Q: What does MACE-MPA-0 (machine-learned potential) give for Ba10CaLa (I4/mmm) (under biaxial strain of +2% in the (100) plane)?
A: The wavenumber of the lowest-lying optical phonon at the Brillouin zone centre (negative if imaginary) is 23.63 cm^-1.

Task: estimate the PET-OMat-S (machine-learned potential) result for Zr2InN (P63/mmc) (under biaxial strain of -0.75% in the (0001) plane) (remark: without LO-TO splitting).
Answer: top zone-centre optical mode 507 cm^-1

Q: What does DFT-r2SCAN give for LaBiInS4Cl (Cm)?
A: The ε_s is 29.0.

Task: estimate the PET-OMat-S (machine-learned potential) result for Mo4RhPt3 (Amm2).
Answer: bulk modulus 260 GPa

Task: estimate the DFT-PBEsol result for K2PdH2 (I4/mmm).
Answer: wavenumber of the lowest-lying optical phonon at the Brillouin zone centre (negative if imaginary) 79.10 cm^-1

Task: estimate the rVV10 result for CaPb2BrCl5 (Cm).
Answer: average electron effective mass 0.63 m₀

Task: estimate the PET-OMAD-S (machine-learned potential) result for TiVInC (P-6m2).
Answer: wavenumber of the lowest-lying optical phonon at the Brillouin zone centre (negative if imaginary) 65.86 cm^-1

Task: estimate the DFT (LDA) result for Zn3S2Te (I-4m2) (remark: doubtful: it includes the strain energy of another functional's geometry).
Answer: formation energy from the elements -0.67 eV per atom